perovskite NiLaO<sub>3</sub> [R-3c], Hf substituting for La (HfLa), on 1 of 8 sublattice sites | r2SCAN (remark: doubtful) | ΔE<sub>sub</sub> 0.4 eV
Mg2SeS5 [C2/c] | r2SCAN | density of electronic states g(E) within roughly 0.4 eV on either side of the Fermi level 0.355 states/eV per atom
Ba2V3O9 [P21], Rh substituting for V (site 2 of 3), 1 in 6 | AM05 | total magnetic moment per cell 2 Bohr magnetons | maximum local spin moment 0.815 Bohr magnetons
intermetallic Au<sub>2</sub>Cu<sub>4</sub>Sn<sub>3</sub>Bi<sub>3</sub> [P3m1], neutral interstitial B atom (B<sub>i</sub>), vs. pure elements, 36 atoms/cell | PET-OMAD-S (machine-learned potential) | energy of formation 2.2 eV
intermetallic AgPtAu<sub>2</sub>Al<sub>4</sub> [P2<sub>1</sub>] | MS1 (remark: doubtful: it includes the strain energy of another functional's geometry) | mixing enthalpy with respect to P-1 AgAuAl<sub>2</sub> and P-1 PtAuAl<sub>2</sub> -8.505 meV/atom
ordered InP<sub>0.5</sub>As<sub>0.5</sub> [Pca2<sub>1</sub>], (100) face, thickness t = 10.9 Å | r²SCAN+rVV10 | surface energy per unit area 0.7 J m⁻²
lanthanum hafnium oxide La<sub>2</sub>HfO<sub>5</sub> [C2/c], neutral Hf self-interstitial (Hf<sub>i</sub>), supercell of 48 atoms | HSE06 | calculated largest spacing between adjacent energy levels near the Fermi level 3.335 eV | calculated HOMO-LUMO gap 0.950 eV | total magnetic moment per cell 2 Bohr magnetons
intermetallic Mn<sub>3</sub>Rh, (111)-oriented film, thickness ≈ 8 Å | PBEsol+DMFT | largest long-lived d-shell local moment in the paramagnetic state 1.102 Bohr magnetons | largest equal-time local magnetic moment of any d shell 2.422 Bohr magnetons | QP mass enhancement 1.978
GaNi<sub>2</sub>GeO<sub>6</sub> [R3], neutral Ga monovacancy (VGa), vs. pure elements, 40 atoms/cell | OFR2 (remark: doubtful: it includes the strain energy of another functional's geometry) | energy of formation 4.8 eV
GaB<sub>7</sub>In<sub>4</sub>P<sub>8</sub>As<sub>4</sub> [Fmm2] | r2SCAN | volume per atom 17 Å^3/atom
Hf2TiS6, neutral Ti vacancy in a sheet, 36-atom cell | r²SCAN+D3(BJ) (remark: doubtful: the moment doesn't fit the electron count, so bands are partly filled on this k-mesh) | total magnetic moment per cell 3 Bohr magnetons | maximum local spin moment 0.382 Bohr magnetons
copper cobalt germanide CuCo<sub>2</sub>Ge<sub>2</sub> [P2/c], Ni substituting for Co (NiCo) (11-fold site), on 1 of 12 sublattice sites | r²SCAN+rVV10 | density of electronic states g(E) within roughly 0.4 eV on either side of the Fermi level 0.454 states/eV per atom | spin polarisation of the electronic states near the Fermi level -6.06 % | total magnetic moment per cell 5.092 Bohr magnetons | maximum local spin moment 0.816 Bohr magnetons